DFT results

At the LDA level, Mg2BeHgZn2Te4S2 (P1) (remark: doubtful: it includes the strain energy of another functional's geometry) shows an E_mix (ref. Mg2BeHgZn2Te6 and Mg2BeHgZn2S6, both C2) of 10.32 meV atom⁻¹.